Crystal	Space group	Method	Semi-local DFT electron affinity (EA) [eV]	VBM depth below vacuum (semi-local functional) [eV]
Sr₂ZrO₄(101) surface	Pbam, no. 55	r²SCAN	0.54	4.62